Q: What does HSE give for single missing O atom in a stack of monoclinic HfO2(010) between two TiN(001) electrodes with 3.7 further O atoms per nm² (distance to the outermost electrode plane 2.0 Å, interface 1, neighbours: 2 Hf, 1 Ti, sheet density 9.4×10¹³ cm⁻²) (remark: one site in one model; only metastable here)?
A: The Bader charge transfer from defect to electrode, in electrons gained by the electrode is 0.99.

Task: estimate the GGA-PBEsol result for the bcc Mo(110) / 12.5 B atoms per nm² / bcc Mo(110) junction (listed from the bottom up, close-packed rows parallel) (remark: the same calculation in r2SCAN missed its lab check; an idealized interface).
Answer: work of separation W_sep at the weakest plane 5.47 J/m²

Q: What does rev-vdW-DF2 give for an adatom of W on free-standing monolayer 2H-MoS2 (remark: the same atoms are lower as another defect; such values missed their lab check)?
A: The (0/−) acceptor level above the valence band is 1.70 eV, the (0/−) acceptor level below the conduction band is 0.03 eV and the absolute (0/-1) transition level (vacuum level = 0) is -4.46 eV.

Q: What does ωB97M-V//ωB97X-D3(BJ) give for the reaction of SiCl4 with N2H4 to form SiCl3NHNH2 and HCl in the gas phase (remark: this method missed its lab check on activation energies)?
A: The activation enthalpy at 298 K relative to the separated reactants on the singlet surface is 54.4 kJ mol⁻¹.

Q: What does HSE06-D3(BJ)//r2SCAN+rVV10 give for the etch step (*Ge)2(*GeH)GeH + HF(g) → (*Ge)2GeHF + *GeH2 (HF breaking the Ge-Ge dimer bond) on Ge(100)(2×1) with two H atoms per dimer (one on each Ge) (1.28 nm² surface cell) (remark: not checked against measurements)?
A: The adsorption energy ΔE_ads of the unreacted species (more negative = more strongly bound) is -0.15 eV and the product energy minus the sum of the isolated reactant energies is -0.22 eV.

Task: estimate the r2SCAN+rVV10 result for a free-standing (110) film of 6 cation layers cut from tetragonal (P42/nmc) HfO2 (indexed on a 3.6 × 3.6 × 5.2 Å cell, with 1 × (3 O replaced by 2 N) on each face per 26 Å² cell) (remark: not checked against measurements; it may have no barrier to the lower form; only metastable).
Answer: magnitude of the in-plane cation–anion polar displacement at the film center 0.133 Å and mid-film cation–anion polar displacement (out-of-plane magnitude) 0.000 Å

Task: estimate the DD-PBE0 result for substitutional N at the O site in a-InGaZnO with In:Ga:Zn = 1:1:4 (O site, d(O–Ga) = 1.84, 1.88 Å and d(O–Zn) = 2.02, 2.25 Å in the pristine structure) (remark: a learned potential made the glass; not checked against measurements, and a related check on crystals missed; a single hole may be bound too weakly; one site in one model; includes a lasting rearrangement of the glass).
Answer: U_eff -0.60 eV

Q: What does r2SCAN+rVV10 give for the band of the Si-H stretch of SiH bonded to three Si (2 modes per cell) at the reacting site after the step Si2H6(g) → SiH3* + SiH3* (at two bonded surface atoms (bare Ge and bare Ge)) on Si(110) covered with hydrogen except at the reacting site (cell area 1.3 nm²) (remark: the product may have lower forms)?
A: The harmonic freq. (intensity-weighted avg.) is 2161 cm⁻¹, the anharmonic wavenumber estimated from a Morse potential is 2082 cm⁻¹ and the harmonic frequency of the deuterated isotopologue (D replacing H) is 1554 cm⁻¹.

Task: estimate the RPBE//rev-vdW-DF2 result for the reaction 3 Ir(acac)(CO)2(g) + 10 SiH3Cl(g) → Ir3Si5(s) + 3 CH3C(O)CHCCH2(g) + 5 SiCl2(g) + 3/2 CO2(g) + 9/2 CO(g) + 15 H2(g) + 3/2 H2O(g) (acac: acetylacetonate) (remark: this method missed its lab check, putting depositions too far uphill).
Answer: ΔEel for the reaction 9.00 eV, reaction Gibbs energy at 200 °C with all gaseous species at partial pressures of 1 bar -3.33 eV, reaction Gibbs energy at 300 °C with all gaseous species at partial pressures of 1 bar -5.61 eV and reaction Gibbs energy at 400 °C with all gaseous species at partial pressures of 1 bar -7.91 eV

Task: estimate the scalar-relativistic LDA result for a free pair of neutral oxygen and titanium atoms (lowest potential curve found, separated-atom asymptote set to zero) (remark: not checked against measurements).
Answer: interaction energy ΔE_int at 0.9 Å 31.93 eV, interaction energy ΔE_int at 1 Å 15.00 eV, interaction energy ΔE_int at 1.1 Å 4.767 eV, interaction energy ΔE_int at 1.2 Å -1.680 eV, interaction energy ΔE_int at 1.3 Å -5.653 eV and interaction energy ΔE_int at 1.4 Å -7.900 eV

Task: estimate the r2SCAN-D4//PBE0-D3(BJ) result for the gas-phase reaction Cu(thd) → Cu + thd (thd: 2,2,6,6-tetramethyl-3,5-heptanedionato) (remark: not checked against measurements).
Answer: enthalpy of bond dissociation at 298 K 346.7 kJ mol⁻¹

Q: What does r²SCAN give for an H atom (neighbours In at 1.80 Å (which has 5 O), In at 2.17 Å (5 O); nearest O at 2.46 and 2.72 Å) at interstitial H (charge -1; as H on metal; nearest metals In at 1.8 Å, In at 2.2 Å, Ga at 2.9 Å, In at 3.0 Å and Zn at 3.7 Å) in a-In–Ga–Zn–O with cation ratio In:Ga:Zn = 3:1:1 (remark: such values missed their lab check, which had only other elements; a learned potential made the glass; usually not the lowest form at this charge; includes a lasting rearrangement of the glass)?
A: The quadrupolar coupling C_Q(²H) is 0.043 MHz and the electric field gradient asymmetry parameter is 0.37.

Task: estimate the r2SCAN+rVV10 result for O at the Se site of monolayer GeSe in its puckered, phosphorene-type phase (free-standing) (remark: not checked against measurements).
Answer: uncharged-defect formation energy (μ from O2 gas and solid Se) -1.49 eV

Q: What does r2SCAN on r2SCAN+rVV10 geometries give for the reaction Si-N + NH3 → Si-NH2 + H-N of one molecule with one Si-N bond in silicon-rich a-SiN:H ([H] = 13 at.%, cell composition Si52N56H16) (one representative bond, d(Si–N) = 1.75 Å, forming ∠Si–N–Si = 118° and 127°, attacked Si bound to 4 N, leaving N to 3 Si) (remark: not checked against measurements; the glass is a bond-switching model)?
A: The ΔE(free molecule + empty glass → pre-reaction complex) is -0.34 eV.

Q: What does PBE0-D3(BJ)//ωB97X-D3(BJ) give for gaseous Al(NEtMe)2 (name: bis(ethylmethylamido)aluminium) (remark: not checked against measurements)?
A: The vertical ionization potential is 7.12 eV, the adiabatic IP is 5.65 eV, the vertical EA is 0.65 eV, the EA (adiabatic) is 1.11 eV and the anion VDE is 1.43 eV.

Q: What does rev-vdW-DF2//r2SCAN+rVV10 give for the reaction GeH4(g) → GeH3* + H* (dissociative adsorption; GeH3 goes to the Al rest atom and H to the Al adatom) at an adatom and the nearest rest atom (bare Al and bare Al) on clean AlN(0001)-(2×2) surface with Al adatoms (1.00 nm² surface cell) (remark: r2SCAN+rVV10 missed its lab check on barriers; one fragment hasn't reached its own site; other bonds change too; the product isn't quite the equation's)?
A: The reverse activation energy is 1.32 eV.

Q: What does r²SCAN give for F replacing O in the TaN(001) / a-Al2O3 / TaN(001) stack with 4.8 O atoms per nm² in excess (distance to the outermost electrode plane 2.1 Å, interface 1, neighbours: 2 Al, 1 Ta, sheet density 8.0×10¹³ cm⁻²) (remark: one site in one model)?
A: The Bader charge transfer from defect to electrode, in electrons gained by the electrode is 0.42, the shortest bond length of the F atom, to Al is 1.91 Å and the Bader charge on F is -0.89 e.

Task: estimate the LAK + Landauer transport result for the Σ3 (111) symmetric tilt grain boundary about the [11̄0] axis in CsCl-type RuAl, with Cl substituting for Al (6.49 at/nm² of solute) (remark: the same calculation in r2SCAN missed its lab check on pure metals' clean boundaries; the solute changed the boundary's structure; may not be converged).
Answer: added area-specific resistance vs. the undoped boundary 0.76 fΩ m², AR 2.29 fΩ m², mean reflection coefficient for electrons 76.1 % and ballistic Landauer conductance per unit area 0.3319 ×10¹⁵ S/m²

Q: What does PBE0-D3(BJ)//ωB97X-D3(BJ) give for the gas-phase dissociation V(OiPr)2 → V(OiPr) + OiPr (remark: not checked against measurements)?
A: The bond dissociation energy D_0 is 4.69 eV.

Task: estimate the r2SCAN with HSE06 band edges result for As_Sc in ordered Sc0.125Al0.875N (#8) (atomically ordered alloy) (remark: the host's gap may be too narrow).
Answer: (2+/0) transition level above the valence band 3.52 eV, (2+/0) transition level below the conduction band 1.82 eV, (0/2−) transition level above the valence band 4.82 eV and (0/2−) transition level below the conduction band 0.53 eV

Task: estimate the HSE06 on r2SCAN geometries result for a Zn atom (bonded to 4 O at 1.95 to 2.08 Å) (the lower in coupling of 2 such) in amorphous gallium zinc oxide with an atomic Ga:Zn ratio of 1:1 (defect-free, melt-quenched sample 2) (remark: such values missed their lab check; a learned potential made the glass; the sign means little, as η is near 1).
Answer: C_Q (e²qQ/h) of ⁶⁷Zn -22.7 MHz

Q: What does HSE give for C49 hafnium disilicide (#63) (r2SCAN cell and atomic positions, with b > a > c)?
A: The specific Sharvin conductance, (001) plane is 0.409 ×10¹⁵ S/m², the specific Sharvin conductance, (100) plane is 0.358 ×10¹⁵ S/m², the specific Sharvin conductance, (010) plane is 0.217 ×10¹⁵ S/m², the specific Sharvin conductance, (110) plane is 0.353 ×10¹⁵ S/m², the specific Sharvin conductance, (101) plane is 0.380 ×10¹⁵ S/m² and the specific Sharvin conductance, (011) plane is 0.402 ×10¹⁵ S/m².

Task: estimate the optB88-vdW//rev-vdW-DF2 result for an adlayer of atomic Sc on Sc/Si-terminated ScSi(010) (axes c < a < b) (surface cell area 1.16 nm²) (remark: not checked against measurements; lies above a mixture of thinner and denser layers in rev-vdW-DF2).
Answer: average formation energy per adsorbate with respect to solid Sc, 3.4 adsorbates/nm² 0.64 eV and average formation energy per adsorbate with respect to solid Sc, 8.6 adsorbates/nm² 0.27 eV

Task: estimate the transition-state theory on HSE06-D3(BJ)//r2SCAN+rVV10 result for the reaction N-H* + SiCl4 → N-SiCl3* + HCl on amorphous Si2N2O with 1.7 NH2, 3.4 OH and 3.4 NH per nm² (1.18 nm² cell, gas at 10 Pa) (remark: r2SCAN+rVV10 missed its lab check on sticking probabilities; its edge-sharing tetrahedra may be unusually reactive; one patch of a glass that a learned potential made; the slab has a lower form).
Answer: log10 of the first-order rate constant for reaction of the adsorbed species, in s⁻¹, at 250 °C 6.0